First-principles data

Formula; Symmetry; Functional; Mean atomic volume [Å³/atom]
tetragonal BaCo₂Sn₂; #139; DFT-r2SCAN; 23.6